- wurtzite ZnPo: GAM Debye temperature from elastic constants 154.1 K
- Os₄FeGa₅ (#123): r2SCAN+SOC DOS near E_F (about ±0.2 eV) 0.709 states/eV per atom, largest atomic spin magnetic moment 2.189 μB, maximum absolute m_orb over all atomic sites 0.037 μB
- YCuZnAl₂ (#107): r2SCAN+rVV10 (remark: doubtful: it includes the strain energy of another functional's geometry) formation energy per atom -0.5 eV per atom
- ordered Zr₁.₅Ti₁.₅Ga (#187), keeping the Zr₃Ti₃Sn₂ lattice: BLYP calculated E_g 0.0 eV
- TiSiP (#129): DFT-LDA formation energy per atom -0.8 eV per atom
- B19 TiAu (Pmma), +0.75% uniaxial strain along [010]: DFT (PBEsol) magnetization M 0.3 μB/atom
- ZrNb₂Pt (#40), under 6 GPa: r2SCAN meta-GGA mean atomic volume 18 Å^3/atom
- ordered Co₂FeSn₀.₂₅Si₀.₇₅ (#221): r2SCAN meta-GGA volumetric mass density 8.066 g/cm^3, average nearest-neighbor distance 2.427 Å, cell parameter a 5.696 Å, avg. NN distance at the Sn site (8 neighbors) 2.546 Å